Calculations on AlGeSe in R-3m with r2SCAN+rVV10 yield a phonon cut-off frequency ν_max of 417 cm-1, a mean phonon frequency of 209 cm-1, a Debye temperature from the mean lattice vibrational frequency of 402 K, a largest phonon band gap of 58 cm-1, a zero-point energy correction of 39.0 meV/atom and an isochoric specific heat capacity (298 K) of 0.378 J/(g K).